{"formula": "the aqueous oxidation of the Si-H bond of SiH-H on an edge of a ten-atom cage cut from silicon and capped with H, as on a (100) face (a cluster model of silicon) by HO2⁻", "case": "3 further explicit waters, etchant at 1 mol/L, multistep oxidation", "xc": "r²SCAN-D4/SMD//B3LYP-D4", "remark": "this method missed its lab check; the change with temperature is unreliable", "decadic logarithm of the Eyring–Polanyi rate per bond in s⁻¹ at 80 °C with etchant at 1 mol dm⁻³": 6.3}
{"formula": "short-circuited W(110)/Pca2_1-Hf0.5Zr0.5O2(001)/W(110) heterostructure", "case": "8 cation planes thick, ordered alloy, bcc W strained to fit the film, abrupt single-domain model, polarization counted from cubic fluorite, with W in place of all the outermost cations and 1 O added for each outermost cation at its top interface, polarized away from the top interface, planes counted from the interface that the polarization points away from", "xc": "r²SCAN+rVV10", "remark": "not checked against measurements; the film became distorted at an interface", "out-of-plane polar offset Δz(cation–anion) at cation plane 1 [Å]": -0.21, "out-of-plane polar offset Δz(cation–anion) at cation plane 2 [Å]": 0.25, "out-of-plane polar offset Δz(cation–anion) at cation plane 3 [Å]": 0.26, "out-of-plane polar offset Δz(cation–anion) at cation plane 4 [Å]": 0.27, "out-of-plane polar offset Δz(cation–anion) at cation plane 5 [Å]": 0.28, "out-of-plane polar offset Δz(cation–anion) at cation plane 6 [Å]": 0.28}
{"formula": "fragmentation of a C6 chain adsorbed on Al-terminated RuAl(100) into surface-bound CCCC and C2", "case": "chain-C6: a chain of bare carbon atoms", "xc": "harmonic transition-state theory on optB88-vdW//rev-vdW-DF2", "remark": "the same calculation in rev-vdW-DF2 missed its lab check on barriers", "log10(k_1/s⁻¹), forward step, T = 200 °C": -3.5, "log10(k_1/s⁻¹), forward step, T = 300 °C": -0.8, "log10(k_1/s⁻¹), forward step, T = 400 °C": 1.2, "log10 of the site-normalized backward rate constant in s⁻¹ at unit coverages, 300 °C": 2.4}
{"formula": "reactant complex for gas-phase oxidative addition of CH4 to RhCl(CO) to give RhH(CH3)Cl(CO)", "case": "triplet", "xc": "ωB97X-D3(BJ)", "remark": "a structure keeps a stray imaginary mode", "C–H separation for the bond that undergoes scission in the reaction [Å]": 1.10, "C–H Mayer BO (bond cleaved in the reaction)": 0.95, "Rh-C bond distance (bond that forms during the reaction) [Å]": 2.92, "MBO(Rh–C) for the bond formed during the reaction": 0.12, "Rh-H bond distance (bond that forms during the reaction) [Å]": 2.52, "MBO(Rh–H) for the bond formed during the reaction": 0.05}
{"formula": "single O atom on freestanding pristine 1L h-BN", "case": "at the transition state for passing through", "xc": "r²SCAN+rVV10", "remark": "bonds of the sheet break open", "highest harmonic vibrational frequency of the guest (sheet fixed) [1/cm]": 1352, "2nd highest harmonic vibrational frequency of the guest (sheet fixed) [1/cm]": 308, "harmonic wavenumber of the guest with the sheet held still (3rd highest mode, negative if imaginary) [cm-1]": -391}
{"formula": "amorphous Si3N4, surface groups: 4.3 NH2/nm² + 4.3 NH/nm²", "case": "reaction [C2H3O2]* + Ru(EtCp)2 → EtCp* + [C2H3O2]Ru(EtCp) (Ru(EtCp)2 = bis(ethylcyclopentadienyl)ruthenium) at a full inhibitor layer of acetic acid (bound by AcOH + NH2* → C2H3O2* + NH3; 4.3 per nm²), 1.16 nm² cell", "xc": "optB88-vdW//r²SCAN+rVV10", "remark": "not checked against measurements; from a constrained structure, not a true saddle; its edge-sharing tetrahedra may be unusually reactive; one patch of a glass that a learned potential made; the slab has a lower form", "apparent activation energy relative to the separated reactants [eV]": 4.88, "E_a from the adsorbed state [eV]": 5.93}
{"formula": "gas-phase dissociative ionization e⁻ + SeMe(SH) → SeMe + SH⁺ + 2 e⁻", "xc": "ωB97M-V//ωB97X-D3(BJ)", "remark": "not checked against measurements", "thermochemical threshold E_th(0 K) [eV]": 12.75}
{"formula": "reduced-density amorphous InGaZnO4 (ρ = 4.75 g cm⁻³)", "case": "In atom (with a share of the trapped electrons; neighbours O at 2.07, 2.15, 2.19 and 2.30 Å; nearest metal In at 2.96 Å; 1.95 Å from the defect) at an O vacancy (charge 0; the missing O was bonded to 3 In; nearest metals In at 1.9 Å, In at 2.0 Å, In at 3.0 Å, Zn at 3.3 Å and In at 3.6 Å)", "xc": "HSE06 on r²SCAN geometries", "remark": "such values missed their lab check, which had only other elements; a learned potential made the glass", "C_Q (e²qQ/h) of ¹¹⁵In [MHz]": 228, "electric field gradient asymmetry parameter": 0.10}
{"formula": "aqueous cleavage of the Si-Cl bond of Si(OSiH3)3-Cl (a cluster model of SiO2 with leftover Cl) by F⁻", "case": "3 further explicit waters, etchant at 1 mol/L, associative path", "xc": "LC-ωPBE-D3(BJ)/SMD//B3LYP-D4", "remark": "this method missed its lab check; in ωB97M-V/SMD it lies below a neighboring minimum, so is no barrier from that side", "ΔG of TS1 for Si-F bond formation at 25 °C with respect to the separate reactants [kJ/mol]": 48.2}
{"formula": "dissociative attachment process e + CoHF2 → H + CoF2⁻ in the gas phase", "xc": "B2GP-PLYP-D3(BJ)//ωB97X-D3(BJ)", "remark": "not checked against measurements; spin-contaminated", "thermochemical threshold E_th(0 K) [eV]": -0.78}
{"formula": "monoclinic HfO2", "sg": "P21/c", "case": "C on Hf's site, neutral, C relaxed off the site, like an interstitial beside a vacancy, averaged over directions", "xc": "HSE06 (partly with r²SCAN force constants) + T-matrix and Boltzmann transport", "remark": "the same calculation in r2SCAN missed its lab check; the host's anharmonic force constants fit less well than usual", "defect density threshold for 10% suppression of κ_ph at T = 300 K [per cm³]": 2.4e+19, "defect density threshold for 50% suppression of κ_ph at T = 300 K [per cm³]": 3.5e+20}
{"formula": "H_i defect in amorphous In-Ga oxide, cation ratio In:Ga = 2:1", "case": "mean over 6 sites with 1 In + 1 Ga around the site, Fermi level at the conduction band minimum, against ½H2", "xc": "DFT-HSE06", "remark": "a learned potential made the glass; not checked against measurements", "E_f (q = -1, hydride only at q = -1) [eV]": 1.43}